* Ti2TaMoSi4 in Pmm2, +0.75% biaxial strain in the (001) plane: DFT (LDA) density of electronic states g(E) within roughly 0.2 eV on either side of the Fermi level 0.486 states/eV per atom
* RuFeO₃ in R3m, No. 160: DFT-PBE density of electronic states g(E) within roughly 0.4 eV on either side of the Fermi level 0.766 states/eV per atom, largest local spin magnetic moment μ_spin 3.318 Bohr magnetons
* high-temperature clinoenstatite (magnesium metasilicate) in C2/c, No. 15: MACE-MPA-0 (machine-learned potential) ΔE relative to Pbcn 1.51 meV atom⁻¹
* CsKCdSe₂ in P-4m2, No. 115: DFT (LDA) hole effective mass (harmonic mean over directions) 1.007 m₀, modulus of rigidity (Hill average) 9.21 GPa, VRH Young's modulus 25.08 GPa, elastic stiffness coefficient c11 41.46 GPa, elastic stiffness coefficient c12 21.51 GPa
* InAl₅N₅P in P3m1, No. 156: DFT-r2SCAN density of electronic states g(E) within roughly 0.4 eV on either side of the Fermi level 0.085 states/eV per atom
* VMoN₂ in Pmm2, No. 25: DFT-PBEsol mass per unit volume 7.929 g/cm3, average nearest-neighbor distance ⟨dNN⟩ 2.093 Å, lattice parameter a 2.720 Å, unit-cell parameter b 2.794 Å, unit-cell edge length c 4.820 Å, V-site bond length averaged over the 6 nearest neighbours 2.085 Å
* Mo₇Ag in C2/m, No. 12, under biaxial strain of +2% in the (001) plane: DFT-PBEsol volume 16 Å³/atom
* Mg₅ZnP₂BiAs in Amm2, No. 38, lattice fixed to that of Cd₅ZnP₂BiAs: DFT-HSE06 calculated E_gap 0.6 eV
* TaW₃Si₃Ge in Pmm2, No. 25: PET-OMAD-S (machine-learned potential) volume 15 Å³/atom
* HgZnS₂ in R-3m, No. 166: SevenNet-0 (machine-learned potential) (remark: without LO-TO splitting) highest Γ-point phonon frequency 262 cm^-1
* Fe2MnNiB4 in Pm: MACE-MPA-0 (machine-learned potential) (remark: without LO-TO splitting) highest Γ-point phonon frequency 706 cm^-1
* SrBaZr₂O₆ in P4/mmm, No. 123, lattice fixed to that of SrPbZr₂O₆: PBE0@PBE calculated minimum vertical band gap 6.140 eV
* GaB2PAs2 in P3m1: DFT-PBEsol density of electronic states g(E) within roughly 0.2 eV on either side of the Fermi level 0.143 states/eV per atom, modulus of rigidity (Hill average) 64.52 GPa, VRH Young's modulus 161.5 GPa, elastic stiffness coefficient c11 183.5 GPa, elastic stiffness coefficient c12 52.20 GPa, elastic stiffness coefficient c13 64.51 GPa
* lanthanum scandate (LaScO₃) in P3m1, No. 156: DFT-PBEsol lattice parameter a 3.680 Å, unit-cell edge length c 5.787 Å, mass per unit volume 5.674 g/cm3, average nearest-neighbor distance ⟨dNN⟩ 2.177 Å [experimental value: LaScO3 (perovskite, Pnma): density = 5.786 g/cm³ (from unit-cell volume)]
* HZO (HfZrO₄) in I-4m2, No. 119: DFT-PBE compression modulus 181 GPa
* TaNbW4 in F-43m: SevenNet-0 (machine-learned potential) modulus of rigidity (Hill average) 55.44 GPa, VRH Young's modulus 154.7 GPa, elastic stiffness coefficient c11 299.3 GPa, elastic stiffness coefficient c12 220.2 GPa, elastic stiffness coefficient c44 69.51 GPa, Poisson's ratio (Voigt–Reuss–Hill average) 0.395